Computed values

With r2SCAN+rVV10, we obtain for monoclinic K3Sr2US6 (C2/m) an other spins edge below the valence band top of 0.62 eV and an other spins edge above the conduction band bottom of 0.43 eV.
Calculations on monoclinic Dy2CoGe2 (C2/m) with r2SCAN yield an elastic constant (C44) of 61.7 GPa, an elastic constant (C55) of 49.7 GPa, an elastic constant (C66) of 71.3 GPa, an elastic constant (C15) of -2.8 GPa, an elastic constant (C25) of 0.1 GPa and an elastic constant (C35) of 6.4 GPa.
Calculations on Pr5Tl3 (I4/mcm) with r2SCAN (remark: 4f levels left out) yield a states at Fermi level with spin-orbit coupling of 0.76 per eV per atom.
With r2SCAN+rVV10, we obtain for monoclinic SnAs4S7 (P2_1/m) an energy above hull of 77 meV/atom, a cohesive energy of 3.28 eV/atom, a density of 3.96 g/cm³ and a formation energy with spin-orbit coupling of -0.177 eV/atom.
With r2SCAN+U, we obtain for monoclinic AgCrP2O7 (P2_1/c) a nearest neighbours (P–O) of 1.50 Å, a nearest neighbours (Cr–O) of 1.94 Å and a nearest neighbours (Ag–O) of 2.36 Å.
Calculations on monoclinic MnSc2CrO6 (P2_1/c) with r2SCAN+U yield a mean Bader basin volume (Cr) of 7.5 Å³, a mean Bader basin volume (Mn) of 7.9 Å³, a mean Bader basin volume (Sc) of 8.5 Å³ and a mean Bader basin volume (O) of 11.8 Å³.
Calculations on tetragonal Ba2LaZn2TaO8 (P4/mmm) with r2SCAN yield a volume of 13.8 Å³ per atom.
With r2SCAN + spin-orbit coupling, we obtain for tetragonal Cs2PbIBrCl2 (I4mm) a valence spin splitting of 0.00 meV, a valence spin splitting coefficient α of 0.20 eV Å, a conduction spin splitting of 0.00 meV and a conduction spin splitting coefficient α of 0.13 eV Å.
With r2SCAN, we obtain for Zr5Pb3Si (P63/mcm) a colour CIELAB (L*) of 76, a colour CIELAB (a*) of 0.00, a colour CIELAB (b*) of 5 and a colour CIELAB (C*) of 5.
Calculations on monoclinic PdAuZn4 (C2/m) with r2SCAN yield a formation energy of -0.30 eV per atom.
Calculations on Sc3Al2B2 (Cmmm) with r2SCAN yield a shear modulus of 93.3 GPa, a Young's modulus of 218 GPa, a Poisson ratio of 0.17, a density of 3.31 g/cm³, a hydrostatic bulk modulus of 108 GPa and a universal anisotropy index of 0.95.
With r2SCAN, we obtain for monoclinic ScAs3O9 (Cc) an elastic constant (C11) of 87.2 GPa, an elastic constant (C12) of 32.5 GPa, an elastic constant (C13) of 15.0 GPa, an elastic constant (C22) of 81.2 GPa, an elastic constant (C23) of 25.5 GPa and an elastic constant (C33) of 55.7 GPa.
Calculations on tetragonal Cs3Au2Br7 (I4/mmm) with r2SCAN+rVV10 yield a mean Bader basin volume (Cs) of 37.8 Å³, a mean Bader basin volume (Au) of 19.8 Å³ and a mean Bader basin volume (Br) of 34.9 Å³.
Calculations on monoclinic CdMn5Cl12 (C2/m) with r2SCAN+U+rVV10 shifted to the HSE06 gap yield a refractive index at 589 nm (perpendicular to the ab plane) of 1.82, a refractive index at 589 nm (along a) of 1.87 and a refractive index at 589 nm (along b) of 1.87.
Calculations on orthorhombic Ca2NiRh2 (Immm) with r2SCAN yield a mean Bader basin volume (Ca) of 13.9 Å³, a mean Bader basin volume (Ni) of 19.4 Å³ and a mean Bader basin volume (Rh) of 24.9 Å³.
With r2SCAN + spin-orbit coupling, we obtain for cubic elpasolite Cs2KInCl6 a valence split off energy of 0.065 eV, a valence spin splitting of 0.00 meV, a valence spin splitting coefficient α of 0.00 eV Å, a conduction spin splitting of 0.00 meV and a conduction spin splitting coefficient α of 0.00 eV Å.
With r2SCAN+rVV10, we obtain for rhombohedral Tl3Y3NpSe8 (R-3m) a formation energy of -1.59 eV per atom.
With HSE06, we obtain for Fe3O2(BO3) ludwigite (Pnma) a theoretical band gap of 1.06 eV.
Calculations on Ni2Cu2Zn (C2/m) with r2SCAN yield an electrons per atom (filled shells, Ni 3d) of 9.0, a band centre from the Fermi level (filled shells, Ni 3d) of -1.56 eV, an electrons per atom (filled shells, Cu 3d) of 9.8, a band centre from the Fermi level (filled shells, Cu 3d) of -3.18 eV, an electrons per atom (filled shells, Zn 3d) of 10 and a band centre from the Fermi level (filled shells, Zn 3d) of -7.51 eV.
Calculations on LaZr2Zn9 (R-3m) with r2SCAN yield a field gradient Vzz (La) of -2.08 ×10²¹ V/m², a field gradient's asymmetry (La) of 0.00, a quadrupole coupling size (La) of 10.4 MHz, a highest NQR line (La) of 2.22 MHz, a field gradient Vzz (Zr) of 2.12 ×10²¹ V/m² and a field gradient's asymmetry (Zr) of 0.00.
With r2SCAN, we obtain for hexagonal TiMn6Si6 (P6/mmm) a quadrupole coupling size (Mn) of 53.8 MHz and a highest NQR line (Mn) of 15.8 MHz.
Calculations on VMoRhPt (Pmmm) with r2SCAN yield a states at Fermi level with spin-orbit coupling of 0.53 per eV per atom.
Calculations on orthorhombic Ta3NbOs2 (Cmmm) with r2SCAN yield an interband ε2 (0.5 eV) of 49, an interband ε2 (0.75 eV) of 39, an interband ε2 (1 eV) of 35, an interband ε2 (1.25 eV) of 43, an interband ε2 (1.5 eV) of 39 and an interband ε2 (2 eV) of 35.
Calculations on tetragonal SrLa2Pt2 (P4/mbm) with r2SCAN yield a field gradient Vzz (Sr) of 5.17 ×10²¹ V/m², a field gradient's asymmetry (Sr) of 0.00, a quadrupole coupling size (Sr) of 38.1 MHz, a highest NQR line (Sr) of 6.35 MHz, a field gradient Vzz (La) of 8.87 ×10²¹ V/m² and a field gradient's asymmetry (La) of 0.31.